Computed values

the reaction CH3CH2I* → C2H5* + I* on Mo(110) precovered with 10.7 F per nm² (1.12 nm² cell) was studied in harmonic transition-state theory on RPBE//rev-vdW-DF2 (remark: the layer has a lower arrangement that the search missed; the layer rearranges into a higher form than its reference, and a lower one may exist; further bonds break past the saddle), where its log10(kf/s⁻¹) at 200 °C equals 9.8, its log10(kf/s⁻¹) at 300 °C equals 10.3 and its log10(kf/s⁻¹) at 400 °C equals 10.6.

the reaction CH2CHCH* + O* → CHCHCH* + OH* on Ir(100) was studied in harmonic transition-state theory on optB88-vdW//rev-vdW-DF2 (remark: the same calculation in rev-vdW-DF2 missed its lab check on barriers), where its log10 k_fwd (s⁻¹ per site, unit coverages) at 200 °C equals 2.9, its log10 k_fwd (s⁻¹ per site, unit coverages) at 300 °C equals 4.7, its log10 k_fwd (s⁻¹ per site, unit coverages) at 400 °C equals 6.0 and its lg(k_rev/s⁻¹) at 300 °C, site-normalised, unit coverages equals -0.1.